First-principles data

When the (110) facet of BCo3 [I-4] is calculated with RPBE (remark: on (110), O nearest to Co, H to B), the Ea(H2O(g) dissociative adsorption, RPBE) is 0.63 eV, the RPBE energy barrier for H2O dissociation from the molecularly adsorbed state is 0.96 eV and the H2O dissociation TS energy (RPBE) is 0.63 eV. We ran RPBE on the (001) facet of CdHg5Nb3Ta18Ti3 [Cmm2] (remark: on the Hg2Cd side of (001), O next to Cd, H to Hg and Nb) and found that its Ea(H2O(g) dissociative adsorption, RPBE) is 1.34 eV and its H2O dissociation TS energy (RPBE) is 1.34 eV. When the (10-11) facet of Ge8Mn9Pd10 [R3m] is calculated with RPBE (remark: on the Pd3Ge side of (10−11), O next to Mn, H to Pd), the Ea(H2O(g) dissociative adsorption, RPBE) is 0.63 eV, the RPBE energy barrier for H2O dissociation from the molecularly adsorbed state is 0.97 eV and the H2O dissociation TS energy (RPBE) is 0.63 eV. When the (001) facet of Bi24Pb3S4Se12Te12Th [Cm] is calculated with RPBE (remark: on the S side of (001), O next to Th, H to S), the Ea(H2O(g) dissociative adsorption, RPBE) is 0.54 eV, the RPBE energy barrier for H2O dissociation from the molecularly adsorbed state is 0.78 eV, the H2O dissociation TS energy (RPBE) is 0.54 eV and the final-state energy EFS for H2O dissociation (adjacent fragments, RPBE) is 0.29 eV. When the (10-11) surface of AlB2-type VB2 [P6/mmm] is calculated with RPBE (remark: on (10−11), O next to V, H to B and V), the Ea(H2O(g) dissociative adsorption, RPBE) is 0.61 eV, the RPBE energy barrier for H2O dissociation from the molecularly adsorbed state is 0.88 eV, the H2O dissociation TS energy (RPBE) is 0.61 eV and the final-state energy EFS for H2O dissociation (adjacent fragments, RPBE) is 0.13 eV. We ran RPBE on the (100) facet of AsIr2Rh2Si3 [P2_1/c] (remark: on (100), O next to As, H to Rh) and found that its Ea(H2O(g) dissociative adsorption, RPBE) is 1.44 eV, its H2O dissociation TS energy (RPBE) is 1.44 eV and its final-state energy EFS for H2O dissociation (adjacent fragments, RPBE) is 0.46 eV. We ran RPBE on the (111) facet of NiPt7 [Fm-3m] (remark: on the NiPt3 side of (111), O next to Ni, H to Pt) and found that its Ea(H2O(g) dissociative adsorption, RPBE) is 0.75 eV, its RPBE energy barrier for H2O dissociation from the molecularly adsorbed state is 0.99 eV and its H2O dissociation TS energy (RPBE) is 0.75 eV. We ran RPBE on the (001) facet of Au22Be15Ir10 [P2/m] (remark: on (001), next to Au) and found that its Ea(H2O(g) dissociative adsorption, RPBE) is 2.16 eV, its H2O dissociation TS energy (RPBE) is 2.16 eV and its final-state energy EFS for H2O dissociation (adjacent fragments, RPBE) is 1.93 eV.